First-principles data

At the DD-PBE0 on HSE06 geometries level, the (Zn_Ga + Zn_Ga) complex in indium gallium zinc oxide in P2/m (Ga and Zn ordered in rows, charge +1, spin 3/2, about Cs symmetry, nucleus: In with 6 O at 2.15 to 2.23 Å, 6.59 Å from the atom with the most spin) (remark: the isotropic part lacks core polarization) shows an isotropic ¹¹⁵In hyperfine coupling a of -15.3 MHz and an axial ¹¹⁵In hyperfine coupling b (A∥ = a + 2b) of 0.22 MHz.
According to r2SCAN on HSE06 geometries, a Co_In center in c-indium sesquioxide (charge +1, spin 1/2, on the In site with 6 O at a mean 2.18 Å, about S6 symmetry, nucleus: In with 6 O at 2.17 to 2.21 Å, 5.07 Å from the atom with the most spin, mean of 6 alike) (remark: the isotropic part lacks core polarization) has an isotropic ¹¹⁵In hyperfine coupling a of -0.85 MHz and an axial ¹¹⁵In hyperfine coupling b (A∥ = a + 2b) of 0.12 MHz.